## BaMoO₃(100) contact to PtP₂(100)
r2SCAN+rVV10 with HSE06 band edges results
remark: this method failed a lab check: a barrier's change between two metals on one substrate
n-SBH: 0.828 eV
p-SBH: 0.929 eV

## P63/mmc WB2(0001) on R-3 MgTiO3(0001)
r2SCAN+rVV10 with HSE06 band edges results
remark: this method failed a lab check: a barrier's change between two metals on one substrate
n-SBH: 0.558 eV
p-SBH: 4.71 eV

## Ta₅N₆(0001) contact to SrS(100)
r2SCAN+rVV10 with HSE06 band edges results
remark: this method failed a lab check: a barrier's change between two metals on one substrate
n-SBH: 0.202 eV
p-SBH: 3.21 eV

## TiN(100) contact to Na₃OCl(100), fit 2
r2SCAN+rVV10 with HSE06 band edges results
remark: this method failed a lab check: a barrier's change between two metals on one substrate
n-SBH: 0.107 eV
p-SBH: 3.55 eV

## LiPb(112̄0) contact to Li₂CN₂(101)
r2SCAN+rVV10 with HSE06 band edges results
remark: this method failed a lab check: a barrier's change between two metals on one substrate
n-SBH: 2.19 eV
p-SBH: 2.73 eV

## Pb(001) on B2O3(01−11) (trigonal boria structure)
r2SCAN+rVV10 with HSE06 band edges results
n-SBH: 2.77 eV

## Al(111) contact to CaCrO₄(100)
r2SCAN+rVV10 with HSE06 band edges results
remark: this method failed a lab check: a barrier's change between two metals on one substrate
n-SBH: 0.260 eV
p-SBH: 3.30 eV

## TaN on ZnSe(110)
r2SCAN with HSE06 band edges results
remark: this method failed a lab check: a barrier's change between two contacts on one III–V crystal; this method failed a lab check: a barrier's change between two nitrides or other such compounds on Si or Ge
n-SBH: 1.37 eV
p-SBH: 0.922 eV

## NiTe₂(0001) contact to BaPdS₂(010)
r2SCAN+rVV10 with HSE06 band edges results
remark: this method failed a lab check: a barrier's change between two metals on one substrate
n-SBH: 0.433 eV
p-SBH: 0.769 eV

## MnAs(101̄0) contact to LaOS(110)
r2SCAN+rVV10 with HSE06 band edges results
remark: this method failed a lab check: a barrier's change between two metals on one substrate
n-SBH: 1.76 eV
p-SBH: 0.751 eV

## Nb₃Sn(100) contact to CaGeN₂(001)
r2SCAN+rVV10 with HSE06 band edges results
remark: this method failed a lab check: a barrier's change between two metals on one substrate
n-SBH: 1.57 eV
p-SBH: 2.44 eV

## HoHg(110) contact to CuScS₂(112̄0)
r2SCAN+rVV10 with HSE06 band edges results
remark: this method failed a lab check: a barrier's change between two metals on one substrate; 4f levels left out
n-SBH: 0.382 eV
p-SBH: 1.47 eV

## interface between LaSi and Cd₂SeTe(110)
r2SCAN with HSE06 band edges results
remark: this method failed a lab check: a barrier's change between two contacts on one III–V crystal; this method failed a lab check: a barrier's change between two nitrides or other such compounds on Si or Ge
n-SBH: -0.395 eV
p-SBH: 1.49 eV

## Pt(001)/Sc₂O₃(110) (bixbyite structure) interface
r2SCAN+rVV10 with HSE06 band edges results
n-SBH: 3.21 eV

## Cr(110) contact to AgGaSe₂(101)
r2SCAN+rVV10 with HSE06 band edges results
remark: this method failed a lab check: a barrier's change between two metals on one substrate
n-SBH: 0.771 eV
p-SBH: 0.618 eV

## interface between Cr₃Si and Si(111)
r2SCAN with HSE06 band edges results
n-SBH: 0.472 eV
p-SBH: 0.647 eV

## Fm-3m Cu(100) on Ibam SiSe2(110)
r2SCAN+rVV10 with HSE06 band edges results
remark: this method failed a lab check: a barrier's change between two metals on one substrate
n-SBH: 0.372 eV
p-SBH: 2.28 eV

## MoSi2 on Ga2AsP(001)
r2SCAN with HSE06 band edges results
remark: this method failed a lab check: a barrier's change between two contacts on one III–V crystal; this method failed a lab check: a barrier's change between two nitrides or other such compounds on Si or Ge
n-SBH: 1.13 eV
p-SBH: 0.674 eV

## Ag(100) contact to Ca₂PI(101̄4), fit 2
r2SCAN+rVV10 with HSE06 band edges results
remark: this method failed a lab check: a barrier's change between two metals on one substrate
n-SBH: 1.01 eV
p-SBH: 1.31 eV

## P4/mmm TiAl(101) on P21/c La2Si2O7(100)
r2SCAN+rVV10 with HSE06 band edges results
remark: this method failed a lab check: a barrier's change between two metals on one substrate
n-SBH: 2.84 eV
p-SBH: 4.10 eV

## MoN(101̄0) contact to ZnGa₂Te₄(100)
r2SCAN+rVV10 with HSE06 band edges results
remark: this method failed a lab check: a barrier's change between two metals on one substrate
n-SBH: 1.27 eV
p-SBH: 0.272 eV

## Pm-3m CuAu3(100) on Fm-3m MnSe(100)
r2SCAN+rVV10 with HSE06 band edges results
remark: this method failed a lab check: a barrier's change between two metals on one substrate
n-SBH: 1.44 eV
p-SBH: 0.754 eV

## Ti₃AlC₂(0001) contact to InSb(110), fit 3
r2SCAN+rVV10 with HSE06 band edges results
remark: this method failed a lab check: a barrier's change between two metals on one substrate
n-SBH: -0.353 eV
p-SBH: 0.442 eV

## Fd-3m NdPt2(111) on P-3m1 CaZn2As2(0001)
r2SCAN+rVV10 with HSE06 band edges results
remark: this method failed a lab check: a barrier's change between two metals on one substrate; 4f levels left out
n-SBH: 0.843 eV
p-SBH: 0.370 eV

## Sb(0001) contact to AlGa₃N₄(010) [wurtzite (11-20)]
r2SCAN+rVV10 with HSE06 band edges results
remark: this method failed a lab check: a barrier's change between two metals on one substrate
n-SBH: 1.81 eV
p-SBH: 1.92 eV

## P42/mnm MoO2(100) on Cmcm Sr3Sn2O7(100)
r2SCAN+rVV10 with HSE06 band edges results
remark: this method failed a lab check: a barrier's change between two metals on one substrate
n-SBH: 3.19 eV
p-SBH: 0.937 eV

## interface between Li and InAs(001)
r2SCAN with HSE06 band edges results
remark: this method failed a lab check: a barrier's change between two contacts on one III–V crystal; this method failed a lab check: a barrier's change between two nitrides or other such compounds on Si or Ge
n-SBH: -1.11 eV
p-SBH: 1.36 eV

## Sn(101) contact to Na₂Te(111)
r2SCAN+rVV10 with HSE06 band edges results
remark: this method failed a lab check: a barrier's change between two metals on one substrate
n-SBH: 1.17 eV
p-SBH: 1.55 eV

## Fm-3m Au(111) on Pm-3m LaAlO3(110)
r2SCAN+rVV10 with HSE06 band edges results
remark: this method failed a lab check: a barrier's change between two metals on one substrate
n-SBH: 1.81 eV
p-SBH: 3.06 eV

## Fm-3m Au(111) on Fm-3m CeO2(111)
r2SCAN+rVV10 with HSE06 band edges results
remark: this method failed a lab check: a barrier's change between two metals on one substrate
n-SBH: 0.810 eV
p-SBH: 2.67 eV

## Rh(110) contact to Sr₃BiN(110)
r2SCAN+rVV10 with HSE06 band edges results
remark: this method failed a lab check: a barrier's change between two metals on one substrate
n-SBH: 0.359 eV

## TiC(100) contact to 6H SiC(101̄0)
r2SCAN+rVV10 with HSE06 band edges results
remark: this method failed a lab check: a barrier's change between two metals on one substrate
n-SBH: 1.06 eV
p-SBH: 1.86 eV